Simulation summary

We ran r2SCAN on Ba2O5Y2 (010) (space group C2/m) (6.4 Å film) and found that its ionization potential is 3.48 eV.

We ran HSE06 on CdPb4S5 (010) (space group Immm) (11.7 Å film) and found that its ionization potential is 4.66 eV.

When the (001) surface of K2Ag2GeS4 (space group Fddd) (15.5 Å film) is calculated with PBEsol, the ionization potential is 4.90 eV.

We ran r2SCAN on ordered MgS0.5Te0.5 (110) (space group I-42d) (8.6 Å film) and found that its ionization potential is 6.08 eV.

We ran r2SCAN on CaIr2O6 (10-11) (space group P-31m) (13.2 Å film) (remark: doubtful) and found that its ionization potential is 5.35 eV.

We ran HISS on V substituting for Pt (next to 3 Se and 3 Te) in a sheet of Pt3Se4Te2 (1 in 9) (remark: doubtful) and found that its ionization potential is 5.38 eV.

When a sheet of BiSb3Se4Te2 (space group Cm) (1 layer) is calculated with rev-vdW-DF2, the ionization potential is 5.78 eV.

We ran HSE06 on Cd2EuSb2 (0001) (space group P-3m1) (14.9 Å film) and found that its ionization potential is 4.14 eV.

When GeO4Zr (110) (space group I41/amd) (7.1 Å film) is calculated with r2SCAN, the ionization potential is 7.99 eV.

We ran PBEsol on Br2Sr2Te (11-20) (space group P-3m1) (4.7 Å film) and found that its ionization potential is 4.72 eV.

When ordered In0.8Ga0.2N (100) (space group Imm2) (3.4 Å film) is calculated with PBEsol, the ionization potential is 5.42 eV.

We ran r2SCAN+D3(BJ) on AgCl3Mg (11-20) (space group R-3) (13.0 Å film) and found that its ionization potential is 7.24 eV.

We ran LDA on the (010) surface of Sc3AsTe3 (space group P21/m) (3.9 Å film) and found that its ionization potential is 5.35 eV.

When alpha-N2SZr2 (11-20) (5.4 Å film) is calculated with PBEsol, the ionization potential is 4.07 eV.

We ran BEEF-vdW on BeS2Zn (010) (space group Cm) (3.6 Å film) and found that its ionization potential is 6.72 eV.

We ran LDA on S2Y (001) (space group P21/c) (11.6 Å film) and found that its ionization potential is 5.58 eV.

When HfMg2O4 (110) (space group C2/m) (12.6 Å film) is calculated with LAK, the ionization potential is 5.93 eV.

When ordered In0.4Al0.6P (11-20) (space group R3m) (8.0 Å film) is calculated with optB88-vdW, the ionization potential is 5.75 eV.

We ran HISS+SOC on AlGa3N6Sc2 (100) (space group C2/m) (9.1 Å film) and found that its ionization potential is 5.03 eV.

When ordered Sc0.75Ga0.25N (010) (space group C2/m) (4.7 Å film) is calculated with HSE06, the ionization potential is 4.05 eV.

When a sheet of Hf3S3Se2Te (space group R3) (1 layer) is calculated with r2SCAN+rVV10, the ionization potential is 5.71 eV.

When Se3Ti2 (010) (space group P21/m) (5.3 Å film) is calculated with HSEsol (remark: doubtful: this k-mesh is coarse for a metal), the ionization potential is 5.25 eV.

When Ba2H2Se (10-11) (space group P-3m1) (10.4 Å film) is calculated with PBEsol, the ionization potential is 2.85 eV.

We ran LDA on AsBa2GeN (010) (space group P21/m) (10.4 Å film) and found that its ionization potential is 2.87 eV.